{"formula": "Sr2Rh4Ga3Sn", "sg": "P-4m2", "case": "neutral Sn-on-Rh antisite (site 1 of 3), 30-atom cell", "xc": "DFT-HSE06", "density of states within about 0.4 eV of the Fermi energy [states/eV per atom]": 0.389}
{"formula": "rhombohedral HfZrTaSe₆", "sg": "R3", "xc": "rev-vdW-DF2", "enthalpy of formation [eV atom⁻¹]": -1.15}
{"formula": "orthorhombic Co₅Ni₂Ga", "sg": "Amm2", "case": "Si at the Ga position (Si_Ga), on 1 of 4 sublattice sites", "xc": "DFT-PBEsol", "density of states within about 0.4 eV of the Fermi energy [states/eV per atom]": 1.036, "DOS spin polarization near EF [%]": -51.97, "net spin magnetisation per cell [μ_B]": 32.92, "largest atomic spin magnetic moment [μ_B]": 1.696}
{"formula": "Ti6MoCo5", "sg": "Cmmm", "case": "(010) surface, 12.5 Å film", "xc": "SG4", "density of states within about 0.2 eV of the Fermi energy [states/eV per atom]": 0.782}